Task: estimate the DFT-r2SCAN result for Mn<sub>2</sub>AlO<sub>5</sub>(OH) (space group Pmn2<sub>1</sub>, No. 31).
Answer: magnetic moment 0.00 μB per atom

As measured, In2O3 (cubic, Ia-3) has a band gap of 2.8 eV (direct).
Q: What does DFT-HSE06 give for corundum-type In2O3 (space group R-3c)?
A: The theoretical least direct gap is 2.74 eV.

Q: What does DFT-r2SCAN give for SrInAlO<sub>4</sub> (space group P4<sub>1</sub>22, No. 91)?
A: The theoretical least direct gap is 2.97 eV.

Q: What does DFT-r2SCAN give for Mn<sub>2</sub>Co<sub>4</sub>SiAs(100) (space group P2<sub>1</sub>/m, No. 11)?
A: The work function is 4.14 eV.

Q: What does DFT-r2SCAN give for ScMnSi (space group P4/nmm)?
A: The formation energy is -0.65 eV per atom.

Q: What does DFT-r2SCAN give for BaZnAl<sub>2</sub>S<sub>5</sub> (space group P2<sub>1</sub>, No. 4)?
A: The formation energy is -1.51 eV per atom.

Q: What does DFT-r2SCAN give for Hf<sub>2</sub>MoC<sub>3</sub> (space group P-3m1, No. 164)?
A: The shear modulus is 207 GPa and the Young's modulus is 498 GPa.

Task: estimate the r2SCAN+U result for Fe<sub>3</sub>IrO<sub>6</sub> (space group Ia-3, No. 206).
Answer: volume 10.6 Å³ per atom